Relaxed structures from a DFT study of Al on Hf's site next to In on Hf's site in HfO2 (P21/c)

They can include metastable forms, forms that only their symmetry keeps from distorting, and reference structures, such as a clean host or a free molecule. Many lattices were held, and may come from another functional. Learned potentials proposed many of the starting structures, and made any amorphous part.

A supercell with the defect (1 Al, 46 Hf, 1 In and 96 O atoms, charge -2), relaxed in r2SCAN:
144
Lattice="-4.2489 10.3633 -5.2169 4.2489 10.3633 5.2169 11.0918 -5.1816 -5.2374" pbc="T T T"
Al 7.86 5.279 -8.747
O 6.232 6.43 -8.038
O 6.718 3.863 -7.735
O 6.65 8.998 -7.731
O 8.489 0.9 -7.057
O 8.479 6.006 -7.06
O 3.388 6.067 -7.043
O 8.483 11.241 -7.027
Hf 5.127 4.98 -6.793
Hf 5.087 10.136 -6.762
Hf 7.327 7.516 -6.375
Hf 7.31 2.382 -6.324
Hf 2.187 7.55 -6.302
O 8.945 -1.643 -6.018
O 3.923 3.472 -6.044
O 9.027 3.457 -6.014
O 3.898 8.649 -6.02
O 9.025 8.625 -6.044
O -1.201 8.653 -6.014
O 10.609 -3.742 -5.576
O 10.843 1.268 -5.355
O 5.739 6.45 -5.378
O 10.859 11.663 -5.351
O 5.741 1.259 -5.349
O 0.622 6.429 -5.333
O 10.844 6.446 -5.342
O 0.646 11.561 -5.348
O 5.745 11.629 -5.349
O 6.228 3.933 -5.124
O 1.115 9.082 -5.094
O 6.223 9.113 -5.123
O 8.054 1.708 -4.425
O 2.946 6.885 -4.42
O 8.044 6.888 -4.446
O -2.454 11.877 -4.431
O 2.949 12.074 -4.423
O 8.07 12.098 -4.425
Hf 9.809 -2.434 -4.161
Hf 4.659 2.81 -4.15
Hf 9.824 13.236 -4.151
Hf 9.773 2.796 -4.141
Hf -0.481 8.013 -4.115
Hf 4.665 7.992 -4.145
Hf 9.754 7.988 -4.147
In -0.637 13.008 -4.139
Hf 4.651 13.178 -4.145
Hf 6.886 0.203 -3.698
Hf 11.999 0.198 -3.711
Hf 1.75 5.394 -3.692
Hf 6.867 5.398 -3.712
Hf 11.979 5.406 -3.716
Hf 1.757 10.586 -3.701
Hf 6.881 10.596 -3.727
Hf 11.976 10.596 -3.711
Hf 6.871 15.768 -3.705
O 8.587 -0.896 -3.413
O 3.464 4.295 -3.417
O 8.582 4.301 -3.423
O -1.672 9.466 -3.379
O 3.475 9.484 -3.418
O 8.582 9.492 -3.429
O 3.469 14.674 -3.42
O 8.578 14.663 -3.42
O 5.305 1.331 -2.739
O 10.421 1.32 -2.736
O 0.185 6.521 -2.725
O 5.303 6.51 -2.742
O 10.387 6.519 -2.743
O 0.213 11.676 -2.685
O 5.31 11.703 -2.746
O 10.41 11.715 -2.738
O 5.303 16.876 -2.729
O 5.784 -1.343 -2.497
O 0.641 3.84 -2.505
O 5.782 3.841 -2.517
O 10.899 3.841 -2.51
O 0.677 9.03 -2.493
O 5.791 9.028 -2.507
O 10.887 9.039 -2.501
O 5.784 14.22 -2.505
O 0.735 14.272 -2.413
O 2.517 0.868 -1.847
O 7.619 0.871 -1.811
O 12.675 6.045 -1.833
O 2.495 6.051 -1.805
O 7.616 6.053 -1.826
O 7.615 11.237 -1.823
O 2.52 11.253 -1.813
O 2.51 16.458 -1.819
Hf 4.221 -0.223 -1.532
Hf 4.191 4.912 -1.497
Hf -0.901 4.957 -1.512
Hf 9.334 4.961 -1.538
Hf -0.89 10.144 -1.519
Hf 4.223 10.147 -1.535
Hf 9.327 10.149 -1.531
Hf -0.883 15.321 -1.525
Hf 4.205 15.341 -1.532
Hf 1.273 2.3 -1.069
Hf 6.414 2.381 -1.08
Hf 11.573 2.375 -1.093
Hf 6.42 7.535 -1.096
Hf 1.321 7.553 -1.088
Hf 11.544 7.568 -1.094
Hf 1.319 12.754 -1.095
Hf 6.448 12.75 -1.108
Hf 1.328 17.947 -1.088
O 2.967 3.452 -0.832
O 8.156 3.461 -0.817
O 13.29 3.475 -0.817
O 8.138 8.641 -0.822
O 3.037 8.651 -0.809
O 3.048 13.837 -0.801
O 4.842 6.43 -0.123
O 9.966 6.436 -0.127
O 4.882 11.624 -0.145
O 0.228 3.949 0.113
O 5.377 3.918 0.078
O 10.474 3.932 0.101
O 0.246 9.107 0.12
O 5.35 9.098 0.106
O 10.438 9.107 0.11
O 0.224 14.3 0.141
O 5.366 14.285 0.107
O 0.251 19.641 0.186
O 2.061 6.909 0.807
O 7.168 6.875 0.783
O 12.275 6.908 0.791
O 2.07 12.087 0.803
O 7.201 12.073 0.771
O 2.071 17.262 0.795
Hf 3.779 7.997 1.095
Hf 8.881 7.971 1.072
Hf 3.791 13.177 1.082
Hf 5.955 5.352 1.509
Hf 6.015 10.58 1.497
O 2.598 4.326 1.846
O 2.602 9.5 1.801
O 7.719 9.47 1.79
O 2.589 14.668 1.805
O 4.457 11.674 2.431
O 4.428 6.53 2.492
O 4.922 9.037 2.728
Hf 3.355 10.188 3.716
